Simulation summary

HgMg2STe2 (Imm2); TASK; average electron effective mass 0.27 m0
Ta3W (Immm); vdW-DF-C09; volume 17.2 Å³ per atom
O8SnZn6 (Fm-3m); DFT-PBEsol; E_f -1.39 eV per atom
Hf2Mo3Nb (R-3m); DFT-PBEsol; E_f -0.13 eV per atom
GeSc2Te4 (R3m); r²SCAN+rVV10+SOC; volume 29.6 Å³ per atom
In2MgN4Sn (I-42m); DFT-r2SCAN; computed minimum direct band gap 0.666 eV
CdMgO3Zn (P3m1), at a pressure of 15 GPa; PET-MAD-S 1.6 (machine-learned potential); volume 11.9 Å³ per atom
BaSiTeO6 (P-6c2); DFT (LDA); computed band gap Eg 3.34 eV
B2NP (I-42d), (001) biaxial strain, ε = -3.6%; DFT-HSE06; computed band gap Eg 2.97 eV
Sr2TeBr2 (C2/m); r²SCAN+D3(BJ); volume 37.0 Å³ per atom
Al2CuRu (R3m); DFT-HSE06; computed band gap Eg 0.00 eV
GaP (P42/mnm); DFT-PBEsol; incompressibility 78 GPa [observed: GaP (zincblende, F-43m): bulk modulus = 88.7 GPa]
CuLiSe (F-43m); PET-OMat-S (machine-learned potential); lowest q = 0 optical phonon frequency ν_opt (minus sign if imaginary) 112.5 cm-1
PdNi2In (P4/mmm); DFT-PBEsol; longitudinal wave velocity of the polycrystalline aggregate 5.029 km s⁻¹; transverse sound velocity vt of the polycrystalline aggregate 2.514 km s⁻¹; θD from elastic constants 351.6 K
Mg2AlSn (I4/mmm); WC; DOS within ~0.2 eV of EF 0.395 states/eV per atom; avg. Fermi velocity vF 12.23 10⁵ m/s
BrI2Li2Na (I4/mmm), at a pressure of 1 GPa; r²SCAN+D3(BJ); lowest q = 0 optical phonon frequency ν_opt (minus sign if imaginary) 50.56 cm-1; average ε∞ 3.554; mean long-wavelength refractive index 1.885; linear birefringence (e-ray index minus o-ray index) -0.021